formula & symmetry & case & theory & remark & result \\
\hline
Al3Ir & #194 & native Al interstitial (Al(i)) & r2SCAN & this method missed its lab check on diffusion in compounds; may depend on the cell's size; may not be converged with the cell's size; uses lower magnetic states in which it wasn't relaxed; the crystal distorts easily, so it may depend on the cell & activation energy for migration within the ab plane 0.79 eV; migration energy in the basal plane, referenced to the lowest-energy metastable state on the migration path 0.67 eV; Em along c 1.52 eV; Em (∥ c) from the lowest metastable minimum on the path 1.40 eV \\
the reaction SiBr3I* → SiBr3* + I* on Si-terminated TaSi2(10-12) & - & - & rev-vdW-DF2 & this method missed its lab check & barrier height from the adsorbed reactant to the transition state 0.17 eV; ETS relative to the gas-phase reactant -0.41 eV \\
gas-phase dissociative ionization e⁻ + SbH2(SMe) → SbH(SMe) + H⁺ + 2 e⁻ & - & - & PBE0-D3(BJ)//ωB97X-D3(BJ) & not checked against measurements & thermochemical reaction threshold ΔE(0 K) 16.19 eV \\
amorphous HfO2 with 6.7 OH per nm² & - & H2 adsorbed on a full inhibitor layer of ethanol (bound by EtOH + OH* → C2H5O* + H2O; 5.9 per nm²), 1.19 nm² cell, gas at 10 Pa & transition-state theory on ωB97M-V//r2SCAN+rVV10 & r2SCAN+rVV10 missed its lab check on layers' densities and losses; one patch of a glass that a learned potential made; the reference surface relaxed to a lower form & common logarithm of the fraction of sites occupied by the intact molecule at equilibrium at 250 °C, disregarding reactions -8.0 \\
decomposition of surface-bound CH2CO to surface-bound CHCO and hydrogen adatom on Ir(111) & - & - & harmonic transition-state theory on r2SCAN+rVV10//rev-vdW-DF2 & the same calculation in rev-vdW-DF2 missed its lab check on barriers & log10(kf/s⁻¹) at 200 °C 10.1; log10(kf/s⁻¹) at 300 °C 10.7; log10(kf/s⁻¹) at 400 °C 11.2; common logarithm of the rate constant of the back reaction in s⁻¹ per site, at 300 °C and unit coverages 7.4; log10 of the reactive sticking probability at 300 °C 0.0 \\
gaseous WO2Cl & - & name: chlorodioxotungsten & ωB97X-D3(BJ) & - & net Hirshfeld charge on the W atom 0.77 e; Hirshfeld atomic charge of each O -0.32 e; net Hirshfeld charge on the Cl atom -0.12 e; Hirshfeld ρs(W) 0.98; Hirshfeld atomic spin population of each O 0.00; Hirshfeld ρs(Cl) 0.01 \\
reaction Mo(PhEt)2(g) + 16 H2O(g) → Mo(s) + 16 CO(g) + 26 H2(g) & - & PhEt: ethylbenzene & r2SCAN+rVV10//rev-vdW-DF2 & this method missed its lab check, putting depositions too far uphill & reaction energy (electronic) 30.65 eV; free energy change of the reaction at 200 °C, 1 bar of each gas 9.16 eV; free energy change of the reaction at 300 °C, 1 bar of each gas 5.85 eV; free energy change of the reaction at 400 °C, 1 bar of each gas 2.49 eV \\
non-crystalline Ga2O3 & - & O atom (bonded to 3 Ga; 3.11 Å from the defect) at an O vacancy holding one H (charge +1; as H on metal; the missing O was bonded to 3 Ga; nearest metals Ga at 1.8 Å, Ga at 1.8 Å, Ga at 2.6 Å, Ga at 3.1 Å and Ga at 3.4 Å) & r2SCAN & not checked against measurements; a learned potential made the glass; without the cell's charged background, about 0.2 eV higher per unit of positive charge; with the core hole its sign may differ & O 1s XPS binding energy shift (initial-state approximation) referenced to the mean of all O sites in the defect-free film 0.20 eV; initial-state ΔBE(O 1s) vs. the same atom without the defect 0.07 eV \\
low-density amorphous structure of InGaZnO4 at 5.53 grams per cubic centimetre & - & O atom (bonded to 3 In and 1 Zn; 2.64 Å from the defect) at interstitial H (charge -1; as H on metal; nearest metals Ga at 1.6 Å, Zn at 2.0 Å, Ga at 2.6 Å, Zn at 3.1 Å and In at 3.2 Å) & HSE06 on r2SCAN geometries & such values missed their lab check; a learned potential made the glass; usually not the lowest form at this charge & ¹⁷O NMR quadrupolar coupling parameter C_Q 2.75 MHz \\
silicon (100) surface in the 2×1 reconstruction with one fluorine atom bonded to each dimer atom & - & C atom (bonded to H, N and C; one of 2 alike) of intact adsorbed pyridine, coverage 0.85 × 10¹⁴ cm⁻² & HSE06 ΔSCF on r2SCAN+rVV10 geometries & at best metastable, as a reacted form is lower; less sure, as electrons probably drifted into a level that the hole pulls down & C 1s XPS binding energy referred to the vacuum level of the surface before adsorption and calibrated to a single measured peak 292.35 eV \\
MoO2Cl2 on rutile SnO2(110) with a fluorinated surface of 4.7 terminal and 4.7 bridging F per nm² & - & adsorbed as the whole molecule, 0.78 per square nanometre & HSE06-D3//r2SCAN+rVV10 & not checked against measurements; depends on the slab's thickness; at best metastable, as a reacted form is lower in r2SCAN+rVV10 & adsorption energy, defined as E(adsorbate/surface) − E(surface) − E(free adsorbate) -0.65 eV \\
Ga–Br pair (neutral atoms, isolated) & - & lowest-lying state found, measured from the free-atom dissociation limit & scalar-relativistic Hartree-Fock & not checked against measurements & potential energy of interaction with the atoms 0.25 Å apart 10992.6 eV; potential energy of interaction with the atoms 0.3 Å apart 7167.5 eV; potential energy of interaction with the atoms 0.35 Å apart 4750.1 eV; potential energy of interaction with the atoms 0.4 Å apart 3304.5 eV; potential energy of interaction with the atoms 0.45 Å apart 2379.7 eV; potential energy of interaction with the atoms 0.5 Å apart 1729.5 eV \\
the gas-phase reaction BMe2(O2CH) → BMe2 + O2CH & - & - & ωB97M(2)//PBE0-D3(BJ) & not checked against measurements & BDE_298 559.9 kJ/mol \\
the gas-phase reaction RhCp(C4H6) → Rh(C4H6) + Cp & - & C4H6: butadiene & r2SCAN-D4//PBE0-D3(BJ) & not checked against measurements & BDE_298 433.0 kJ/mol \\
a-Al2O3 slab with 7.2 surface OH per nm² & - & Mo(CO)6 adsorbed on a full inhibitor layer of hexanethiol (bound by HexSH + OH* → C6H13S* + H2O; 4.5 per nm²), less one molecule per cell,, 1.11 nm² supercell & transition-state theory on HSE06-D3(BJ)//r2SCAN+rVV10 & not checked against measurements; one patch of a glass that a learned potential made; the slab has a lower form; with estimated vibrations & Arrhenius activation energy for molecular desorption (250 °C) 0.46 eV; log10 of the rate constant for non-dissociative desorption in s⁻¹ at 150 °C 10.9; log10 of the rate constant for non-dissociative desorption in s⁻¹ at 250 °C 12.0; log10 of the rate constant for non-dissociative desorption in s⁻¹ at 350 °C 12.7 \\
gaseous SiH(OEt)2⁻ & - & singlet, anion of: diethoxohydridosilicon & ωB97X-D3(BJ) & - & ZPVE 4.046 eV \\
tetragonal BaTiO3 & P4mm & interstitial C, in the growth that favours it most, with chemical potentials relative to the elements of 0 eV for C & r2SCAN with HSE06 band edges & the perfect host is probably unstable at 0 K; a lower state may be missing; not checked against measurements & formation energy E_f of the defect with charge +4 for a Fermi level at the top of the valence band -5.50 eV; formation energy E_f of the defect with charge +3 for a Fermi level at the top of the valence band -2.56 eV; formation energy E_f of the defect with charge +2 for a Fermi level at the top of the valence band -0.10 eV; formation energy E_f of the defect with charge +1 for a Fermi level at the top of the valence band 3.09 eV; formation energy E_f of the defect with charge 0 for a Fermi level at the top of the valence band 5.31 eV; formation energy E_f of the defect with charge -1 for a Fermi level at the top of the valence band 8.19 eV \\
charge-compensated Al/Gd co-doped polar orthorhombic ZrO2 (Pca2_1) with Al on 6.25% and Gd on 6.25% of cation sites and vacancies on 3.12% of O sites & - & σ = 0, Zr28Al2Gd2O62 SQS (one configuration), monodomain, direction 1 = longest axis, direction 3 = +P defined from the fluorite structure & LDA & not checked against measurements; a more distorted form of the stress-free polar phase is lower & piezoelectric strain coefficient d33 -6.3 pm/V; piezoelectric strain coefficient d31 -0.9 pm/V; piezoelectric strain coefficient d32 -1.9 pm/V; piezoelectric strain coefficient d15 -2.3 pm/V; piezoelectric strain coefficient d24 12.1 pm/V; d33,f (clamped film, along c) -7.19 pm/V \\
polar orthorhombic (Pca21) ZrO2 with Sc on 6.25% of the cation sites and compensating vacancies on 1.56% of the O sites & - & uniform cation-plane-crossing switching path through Pbcm (oxygen crosses), (001) film, ε_biax = +1%, one quasirandom Zr30Sc2O63 cell & PBEsol & not checked against measurements & ferroelectric switching barrier 138.6 meV per formula unit; ΔE(reversed − initial), same dopant site occupancy 1.6 meV per formula unit; Ps = ΔP/2 along the c axis 67.2 μC/cm² \\
amorphous In-Ga-Zn oxide (In:Ga:Zn = 2:3:1) & - & Ga atom (bonded to 4 O at 1.77 to 1.88 Å), defect-free, quenched sample 1 & HSE06 on r2SCAN geometries & such values missed their lab check; a learned potential made the glass & nuclear quadrupole coupling constant C_Q of ⁷¹Ga -14.6 MHz \\
amorphous gallium-zinc oxide (5:1 Ga:Zn) & - & Ga atom (with a share of the trapped electrons; neighbours O at 1.90, 1.90 and 1.96 Å; H at 1.86 Å; nearest metal Ga at 2.43 Å; 1.58 Å from the defect) at an O vacancy holding one H (charge -1; as H on metal; the missing O was bonded to 3 Ga; nearest metals Ga at 1.6 Å, Ga at 1.8 Å, Ga at 2.1 Å, Ga at 3.4 Å and Ga at 3.4 Å) & r2SCAN & such values missed their lab check; a learned potential made the glass; metals trap two of the electrons, and in HSE06 such forms are almost never as stable as charge +1 & nuclear quadrupole coupling constant C_Q of ⁷¹Ga -20.1 MHz; electric field gradient asymmetry parameter 0.15 \\
AlN & - & As-for-Al substitution (As(Al)), charge +1, spin 1/2, about Cs symmetry, nucleus: N with 3 Al at 1.90 to 1.94 Å and 1 As at 1.94 Å, 3.32 Å from the atom with the most spin, mean of 2 alike & HSE06 & this charge is never the stable one & isotropic part of the nitrogen-14 hyperfine tensor 56.9 MHz; ¹⁴N dipolar HFCC A_dip (A∥ = A_iso + 2A_dip) 7.77 MHz; ¹⁴N quadrupole coupling constant e²qQ/h 2.45 MHz; asymmetry parameter η 0.04; N↑ − N↓ in the atom's Voronoi cell 0.157 electrons; s contribution to the site's PAW-sphere spin magnetisation 0.019 electrons \\
Al-doped rutile TiO2 with 2 Al replacing Ti and 1 O vacancy per 16 formula units & - & most stable configuration found, (110)-oriented film at 50% of the strain needed to lattice-match RuO2, Cm symmetry, axes of the ideal rutile cell (a ≤ b) & PBEsol & the same calculation in r2SCAN+rVV10 missed its lab check; the rutile cell can't hold a distortion that may lower it; for one orientation of the dopants; the cell is polar, so this may be a frozen ferroelectric's response; r2SCAN+rVV10 missed a lab check of how strain shifts anatase's soft mode; undoped rutile TiO2 comes out much too soft & a-axis soft-mode frequency 90 cm⁻¹; polar soft-mode frequency ωSM along b 90 cm⁻¹; soft TO mode frequency for E ∥ c 142 cm⁻¹; fraction of the a-axis ionic permittivity due to the soft mode 0.28; soft-mode dielectric strength normalised to the sum over all polar phonons (E ∥ b) 0.28; proportion of the ionic dielectric response along c arising from the soft phonon 0.39 \\
F-covered W(110) (3.5 F atoms per nm² on the terrace) & - & etch step *WF3 + *F → WF4(g) (the W is an adatom, and takes F from the terrace), 1.13 nm² surface cell & r2SCAN+rVV10 & not checked against measurements & kinetic barrier 1.02 eV; reverse activation energy from the adsorbed products 0.76 eV \\